Relaxed structures from a DFT study of PH2 adsorbed on Al/Cu-terminated η2-CuAl(001) (axes b < c < a)

They can include metastable forms and reference structures, such as a clean host or a free molecule. Learned potentials proposed many of the starting structures, and made any amorphous part.

A slab (Al60Cu55H2P), relaxed in rev-vdW-DF2 with the first 80 atoms held:
118
Lattice="11.861 0 0 -5.7262 10.3872 0 0 0 27.5" pbc="T T F"
Al 3.222 1.439 6
Cu 5.719 1.651 6.026
Al -0.295 3.516 6
Cu 2.202 3.728 6.026
Al 8.048 5.594 6
Cu -1.315 5.806 6.026
Al 4.531 7.671 6
Cu 7.028 7.883 6.026
Al 1.013 9.749 6
Cu 3.511 9.961 6.026
Al 8.217 1.863 6.053
Al 4.699 3.94 6.053
Al 1.182 6.018 6.053
Al -2.335 8.095 6.053
Al 6.008 10.173 6.053
Cu 1.074 1.818 7.314
Cu 9.417 3.895 7.314
Cu 5.9 5.973 7.314
Cu 2.382 8.05 7.314
Cu -1.135 10.128 7.314
Cu 10.333 1.429 7.399
Cu 6.815 3.507 7.399
Cu 3.298 5.584 7.399
Cu -0.219 7.662 7.399
Cu -3.737 9.739 7.399
Al 5.745 1.694 8.638
Al 2.228 3.772 8.638
Al -1.29 5.849 8.638
Al 7.054 7.926 8.638
Al 3.536 10.004 8.638
Al 2.954 0.985 8.86
Al -0.563 3.063 8.86
Al 7.78 5.14 8.86
Al 4.263 7.217 8.86
Al 0.745 9.295 8.86
Al 0.163 0.276 9.083
Al 8.507 2.353 9.083
Al 4.989 4.431 9.083
Al 1.472 6.508 9.083
Al -2.046 8.586 9.083
Cu 7.436 0.541 10.321
Cu 3.919 2.618 10.321
Cu 0.401 4.696 10.321
Cu -3.116 6.773 10.321
Cu 5.227 8.851 10.321
Cu 4.834 0.152 10.406
Cu 1.317 2.229 10.406
Cu -2.201 4.307 10.406
Cu 6.143 6.384 10.406
Cu 2.625 8.462 10.406
Al 9.552 0.107 11.668
Cu 0.189 0.319 11.694
Al 2.686 0.531 11.72
Al 6.035 2.185 11.668
Cu 8.532 2.397 11.694
Al -0.832 2.608 11.72
Al 2.517 4.262 11.668
Cu 5.015 4.474 11.694
Al 7.512 4.686 11.72
Al -1 6.34 11.668
Cu 1.497 6.551 11.694
Al 3.995 6.763 11.72
Al -4.518 8.417 11.668
Cu -2.02 8.629 11.694
Al 0.477 8.841 11.72
Cu 7.404 0.486 12.982
Cu 3.886 2.564 12.982
Cu 0.369 4.641 12.982
Cu -3.148 6.718 12.982
Cu 5.195 8.796 12.982
Cu 4.802 0.097 13.067
Cu 1.284 2.175 13.067
Cu -2.233 4.252 13.067
Cu 6.111 6.33 13.067
Cu 2.593 8.407 13.067
Al 0.214 0.362 14.305
Al 8.557 2.44 14.305
Al 5.04 4.517 14.305
Al 1.523 6.595 14.305
Al -1.995 8.672 14.305
Al 5.771 1.775 14.522
Al 2.268 3.843 14.533
Al -1.255 5.911 14.537
Al 7.092 7.999 14.526
Al 3.576 10.024 14.573
Al -0.524 3.118 14.731
Al 0.731 9.337 14.722
Al 2.976 1.035 14.755
Al 7.805 5.185 14.758
Al 4.32 7.244 14.753
Cu 7.673 0.925 16.03
Cu 10.247 1.322 15.988
Cu 6.766 3.341 16.097
Cu 3.212 5.458 16.079
Cu -0.298 7.515 16.073
Cu -3.817 9.593 16.072
Cu 4.18 3.059 16.181
Cu 0.657 5.141 16.188
Cu -2.859 7.189 16.183
Cu 5.47 9.307 16.21
Al 0.57 0.989 17.104
Al 5.412 5.142 17.114
Al 1.912 7.266 17.138
Al -1.615 9.3 17.112
Cu -0.483 3.2 17.225
Cu 0.843 9.458 17.219
Cu 3.049 1.139 17.254
Al 5.546 1.308 17.293
Al 1.989 3.38 17.3
Cu 7.869 5.251 17.274
Al -1.558 5.385 17.285
Cu 4.351 7.401 17.269
Al 6.823 7.53 17.3
Al 8.86 2.906 17.433
Al 3.343 9.723 17.515
P 8.996 1.15 19.165
H 10.129 1.33 20.018
H 7.987 0.971 20.163

A slab (Al60Cu55H2P), relaxed in rev-vdW-DF2 with the first 80 atoms held:
118
Lattice="11.861 0 0 -5.7262 10.3872 0 0 0 27.5" pbc="T T F"
Al 3.222 1.439 6
Cu 5.719 1.651 6.026
Al -0.295 3.516 6
Cu 2.202 3.728 6.026
Al 8.048 5.594 6
Cu -1.315 5.806 6.026
Al 4.531 7.671 6
Cu 7.028 7.883 6.026
Al 1.013 9.749 6
Cu 3.511 9.961 6.026
Al 8.217 1.863 6.053
Al 4.699 3.94 6.053
Al 1.182 6.018 6.053
Al -2.335 8.095 6.053
Al 6.008 10.173 6.053
Cu 1.074 1.818 7.314
Cu 9.417 3.895 7.314
Cu 5.9 5.973 7.314
Cu 2.382 8.05 7.314
Cu -1.135 10.128 7.314
Cu 10.333 1.429 7.399
Cu 6.815 3.507 7.399
Cu 3.298 5.584 7.399
Cu -0.219 7.662 7.399
Cu -3.737 9.739 7.399
Al 5.745 1.694 8.638
Al 2.228 3.772 8.638
Al -1.29 5.849 8.638
Al 7.054 7.926 8.638
Al 3.536 10.004 8.638
Al 2.954 0.985 8.86
Al -0.563 3.063 8.86
Al 7.78 5.14 8.86
Al 4.263 7.217 8.86
Al 0.745 9.295 8.86
Al 0.163 0.276 9.083
Al 8.507 2.353 9.083
Al 4.989 4.431 9.083
Al 1.472 6.508 9.083
Al -2.046 8.586 9.083
Cu 7.436 0.541 10.321
Cu 3.919 2.618 10.321
Cu 0.401 4.696 10.321
Cu -3.116 6.773 10.321
Cu 5.227 8.851 10.321
Cu 4.834 0.152 10.406
Cu 1.317 2.229 10.406
Cu -2.201 4.307 10.406
Cu 6.143 6.384 10.406
Cu 2.625 8.462 10.406
Al 9.552 0.107 11.668
Cu 0.189 0.319 11.694
Al 2.686 0.531 11.72
Al 6.035 2.185 11.668
Cu 8.532 2.397 11.694
Al -0.832 2.608 11.72
Al 2.517 4.262 11.668
Cu 5.015 4.474 11.694
Al 7.512 4.686 11.72
Al -1 6.34 11.668
Cu 1.497 6.551 11.694
Al 3.995 6.763 11.72
Al -4.518 8.417 11.668
Cu -2.02 8.629 11.694
Al 0.477 8.841 11.72
Cu 7.404 0.486 12.982
Cu 3.886 2.564 12.982
Cu 0.369 4.641 12.982
Cu -3.148 6.718 12.982
Cu 5.195 8.796 12.982
Cu 4.802 0.097 13.067
Cu 1.284 2.175 13.067
Cu -2.233 4.252 13.067
Cu 6.111 6.33 13.067
Cu 2.593 8.407 13.067
Al 0.214 0.362 14.305
Al 8.557 2.44 14.305
Al 5.04 4.517 14.305
Al 1.523 6.595 14.305
Al -1.995 8.672 14.305
Al 5.814 1.772 14.495
Al -1.255 5.924 14.522
Al 7.096 7.997 14.533
Al 3.583 10.066 14.522
Al 2.246 3.822 14.554
Al -0.569 3.122 14.735
Al 3.013 1.038 14.832
Al 7.803 5.191 14.758
Al 4.295 7.267 14.761
Al 0.771 9.358 14.758
Cu 10.251 1.287 16.054
Cu 4.152 3.03 16.11
Cu 6.733 3.36 16.084
Cu 3.22 5.437 16.078
Cu -0.294 7.526 16.056
Cu -3.805 9.596 16.083
Cu 7.711 0.968 16.163
Cu 0.653 5.155 16.164
Cu -2.855 7.197 16.175
Cu 5.498 9.289 16.188
Al 0.612 1.039 17.071
Al 8.948 3.066 17.118
Al 5.406 5.121 17.139
Al 1.898 7.224 17.127
Cu -0.448 3.219 17.234
Al -1.615 9.257 17.156
Al 5.537 1.3 17.253
Cu 7.876 5.285 17.267
Al -1.508 5.456 17.312
Cu 4.362 7.368 17.266
Al 6.828 7.528 17.307
Cu 0.846 9.447 17.266
Al 3.318 9.614 17.305
Cu 3.08 1.084 17.409
Al 2.01 3.548 17.436
P 2.892 2.393 19.291
H 4.052 2.896 19.952
H 2.019 2.175 20.399
